Task: estimate the CCSD(T)//ωB97X-D3(BJ) result for the gas-phase dissociative electron attachment e⁻ + Si(NEt2) → Si⁻ + NEt2 (remark: not checked against measurements).
Answer: thermochemical threshold energy at 0 K 2.50 eV